Simulation summary

When TlGa2(BO3)3 in C2/c is calculated with r2SCAN+rVV10, the average electron effective mass is 0.60 m_0.
When trigonal RbTa(PO4)2 in P-3, No. 147 is calculated with r2SCAN, the volumetric mass density is 4.01 g/cm³, the formation energy ΔEcp relative to the most competing phases is -15 meV/atom and the cohesive energy (E_coh) is 5.86 eV/atom.
When monoclinic NaGeSiN3 in P2_1, No. 4 is calculated with r2SCAN+rVV10, the volumetric mass density is 4.07 g/cm³, the formation energy ΔEcp relative to the most competing phases is 2 meV/atom and the cohesive energy (E_coh) is 4.90 eV/atom.
We ran the study of doping limits (r2SCAN, against HSE06's band edges) on monoclinic TiSi8N12 in P2_1/m, No. 11 and found that its n-type doping limit below the conduction band minimum is -0.31 eV.
We ran the study of adsorption in HSE06 (starting from r2SCAN's structures) on orthorhombic SmTiO2N(010) surface in Pmc2_1, No. 26 and found that its adsorption energy E_ads of H2O calculated with the HSE06 hybrid functional is -0.71 eV.
When orthorhombic TaSe5 in Cmcm, No. 63 is calculated with r2SCAN+rVV10, the atomic volume is 25 Å3/atom.
We ran r2SCAN+rVV10 on orthorhombic CsK2Pd4Sn2 in Fmm2, No. 42 and found that its atomic volume is 36 Å3/atom.
When AlWO4F in C2/c is calculated with r2SCAN+rVV10, the formation energy per atom is -2.8 eV/atom.
When orthorhombic Re3B4 in Cmcm, No. 63 is calculated with r2SCAN, the K0 is 354 GPa.
We ran r2SCAN+rVV10 on tetragonal K3Ga7Ge3 in P4/nmm, No. 129 and found that its calculated electronic band gap is 0.0 eV.
We ran r2SCAN on tetragonal Ni8Pt in I4/mmm, No. 139 and found that its net spin moment is 0.7 μB per atom.
When rhombohedral CaMg3Rh7P6 in R-3m, No. 166 is calculated with r2SCAN, the shear modulus G is 80 GPa and the E is 204 GPa.
We ran r2SCAN on orthorhombic AgNb2Se4(010) surface in Pnnm, No. 58 and found that its vacuum work function is 3.9 eV.
We ran r2SCAN on triclinic Ga7RhTi8O28 in P1, No. 1 and found that its atomic volume is 12 Å3/atom.
We ran r2SCAN with the RPA's correction on the neutral V(Ni) defect in tetragonal NiPdAl2Si2 in P-4m2, No. 115 and found that its V_Ni formation energy (RPA-corrected) is 1.74 eV.
We ran r2SCAN on monoclinic Sr2CeOsO6 in P2_1/c, No. 14 and found that its max. atomic moment is 1.00 Bohr magnetons, its magnetisation μ0M is 0.00 T and its ferromagnetic stabilization energy relative to the lowest competing magnetic order is -2 meV per magnetic atom.
When CuNbW2Se6 in P63/mcm is calculated with r2SCAN+rVV10, the volumetric mass density is 8.60 g/cm³, the formation energy ΔEcp relative to the most competing phases is 66 meV/atom and the cohesive energy (E_coh) is 5.00 eV/atom.
When monoclinic Th3Zr3CN5 in Cm, No. 8 is calculated with r2SCAN, the shear modulus G is 118 GPa and the E is 297 GPa.
As measured, Co3O4 (Fd-3m) has a density of 6.07 g/cm³ (288 to 298 K). We ran HSE06 on cubic Co3O4 and found that its calculated smallest direct gap is 3.54 eV, its volumetric mass density is 6.12 g/cm³ and its formation energy ΔEcp relative to the most competing phases is -122 meV/atom.
When tetragonal Ac2CuO4 in I4/mmm, No. 139 is calculated with r2SCAN, the net spin moment is 0.0 μB per atom.
When Mg5RhPd5Bi in Pmmm is calculated with r2SCAN (remark: with spin-orbit coupling), the formation energy ΔEcp relative to the most competing phases is 57 meV/atom.
We ran r2SCAN+rVV10 on δ-Pd2Al3 in P-3m1, No. 164 and found that its atomic volume is 16 Å3/atom.
When monoclinic HfV11O30 in Pm, No. 6 is calculated with r2SCAN+U, the formation energy per atom is -2.3 eV/atom.
We ran LDA on the (110) surface of La2NiC in Cmcm (no spin) and found that its surface energy is 0.9 J m-2.
When tetragonal MgNiSi(001) surface in P4/nmm, No. 129 (sites: 2) is calculated with RPA, on RPBE's structures, the E_ads(H) from the RPA is -0.29 eV, the ΔE_ads of CO at the RPA level is -0.36 eV and the RPA adsorption energy of H relative to that of CO is 0.07 eV.
We ran a search for hops corrected in HSE06 (with a learned potential, which alone relaxed some or all structures) on trigonal Lu2UO6 in P-3m1, No. 164 (ion: H, by: interstitial, directions: 1) and found that its HSE06 migration barrier of interstitial H along the lowest-energy path is 0.43 eV.
We ran r2SCAN on cubic Ca3Sc2Ti3O12 in Ia-3d, No. 230 and found that its K0 is 121 GPa.
We ran r2SCAN on Na3SeF in Pm-3m and found that its formation energy per atom is -1.9 eV/atom.
When MnH4P2O6 in C2/c (scheme: MBD-FI, parts: layers) is calculated with HSE06+TS (on r2SCAN+U+rVV10's structures), the HSE06+TS exfoliation energy is 14.9 meV Å⁻².
When tetragonal BaZn(O2)2 in I-42d, No. 122 is calculated with r2SCAN, the atomic volume is 15 Å3/atom.
We ran LDA on rhombohedral La2SbTe in R-3m, No. 166 and found that its surface energy γ of the lowest-energy face in its most stable termination is 0.60 J m-2 and its work function of the most stable termination of the lowest-energy surface is 3.32 eV.
When monoclinic Mg8Co3Mn3O16 in C2/m, No. 12 is calculated with r2SCAN+U, the formation energy per atom is -2.4 eV/atom.